Computed values

At the AM05 level, a neutral boron interstitial in rutile ruthenia (supercell of 24 atoms) shows a near-Fermi-level density of states (DOS, window half-width ≈ 0.4 eV) of 0.527 states/eV per atom.

According to DFT (PBEsol), the (110) surface of Heusler ZrCo2Sn (space group Fm-3m) (4.4 Å film) has a mean nearest-neighbour distance of 2.442 Å, a slab thickness between the outermost nuclei of 2.407 Å and a smallest interatomic separation of 2.388 Å.

At the DFT (PBEsol) level, monoclinic K3Na3Sb2O8 (space group No. 3) shows a mass per unit volume of 3.908 g/cm^3, a mean nearest-neighbour distance of 2.173 Å, a unit cell dimension a of 5.565 Å, a b of 7.210 Å, a c-axis lattice parameter of 6.181 Å and a lattice parameter β (conventional cell) of 107.2 degrees.

At the DFT (PBE) level, the (010) surface of GeSnO4 (space group Cmmm) (6.6 Å film) (remark: doubtful: it includes the strain energy of another functional's geometry) shows a surface energy per unit area of 0.78 J m-2.

At the r2SCAN meta-GGA level, a cubic VNiSi(110) slab (space group No. 216) (film 7.8 angstroms in thickness) shows a magnetization M of 0.34 μB/atom.

At the DFT-LDA level, substitutional fluorine on the oxygen site in tetragonal Ge2CO2 (space group No. 119) (at a (001) biaxial strain of -0.5% (ordered structure's axes), site fraction 1/10) (remark: doubtful: it includes the strain energy of another functional's geometry) shows a ΔE_sub of 0.73 eV.

At the WC level, Cl substituting for O (next to 2 Ge) in GeSiN2O (space group Cm) (1 in 6) (remark: doubtful) shows a net spin magnetization integrated over the cell of 0.184 μ_B and a largest atomic spin magnetic moment of 0.036 μ_B.

At the DFT (PBEsol) level, a tetragonal Mg2SnZnO4(110) slab (space group No. 107) (film 8.7 angstroms in thickness) shows a surface energy per unit area of 0.20 J m-2.

At the PET-OMat-S (machine-learned potential) level, monoclinic Sc2GaAl3N6 (space group No. 12) shows a bulk elastic modulus of 225 GPa.

According to PET-MAD-S 1.6+D3(BJ) (machine-learned potential), monoclinic In2AlPAs2 (space group No. 8) has an E_f of -0.45 eV atom⁻¹.

According to LAK, substitutional phosphorus on the sulfur site (site 1 of 5) in trigonal Sn3S5Se (space group No. 156) (on 1 of 20 sublattice sites) has a calculated width of the largest electronic gap close to E_F of 0.500 eV and a calculated HOMO-LUMO energy gap ΔE_HL of 0.205 eV.

At the DFT (PBE) level, a tetragonal LaSbTe(100) slab (space group No. 129) (film 4.4 angstroms in thickness) (remark: doubtful: the gap is so narrow that the bands may be crossed or inverted) shows a calculated VBM–CBM gap of 0.12 eV.

According to DFT (PBEsol), the (11-20) surface of Ru2RhCo2 (space group R3m) (5.2 Å film) has a surface energy per unit area of 2.94 J m-2.

At the DFT (PBE) level, a cubic LiMg2Ag(110) slab (space group No. 225) (film 9.4 angstroms in thickness) shows a work function of 3.87 eV.

At the r2SCAN meta-GGA level, Al substituting for Ge (site 2 of 3) in SnGe3Si2N8 (space group Pm) (1 in 6) (remark: doubtful) shows a net spin magnetization integrated over the cell of 0.993 μ_B.

According to HSEsol, neutral antisite aluminum on the antimony sublattice in trigonal aluminium antimonide (AlSb) (space group No. 156) (36-atom simulation cell, +1% equibiaxial strain parallel to (0001)) has a calculated HOMO-LUMO energy gap ΔE_HL of 0.133 eV and a largest atomic spin magnetic moment of 0.122 μ_B.